| formula | case | theory | remark | energy referenced to the polar Pca21 film [meV per formula unit] |
|---|---|---|---|---|
| antipolar HfO2, orthorhombic, SG 61 (Pbca) | coherent with the (111) plane of the polar phase at +2% biaxial strain, in its own most stable orientation | PBEsol | not checked against measurements | -6.8 |